| Compound | Symmetry | Functional | Remark | Energy of formation [eV/atom] |
|---|---|---|---|---|
| Cu2ZnCl4 | P-42m | revTPSS | - | -0.60 |
| Ta$_3$CrMo$_2$ | P4/mmm | DFT-LDA | - | -0.11 |
| LiScCuAl | F$\bar{4}$3m | r2SCAN meta-GGA | - | -0.40 |
| IrGaAl$_2$ | Cmcm | r2SCAN+rVV10 | - | -0.53 |
| TiIrAl | P$\bar{6}$2m | r2SCAN meta-GGA | - | -0.95 |
| Al$_3$B$_2$P$_3$As$_2$ | R3m | HSE06 hybrid DFT | doubtful: it includes the strain energy of another functional's geometry | -0.30 |
| BaVBiO$_6$ | P312 | MS-PBEl | - | -1.87 |
| Ba$_2$Pd$_3$Ga | Pmm2 | DFT-LDA | doubtful: it includes the strain energy of another functional's geometry | -0.52 |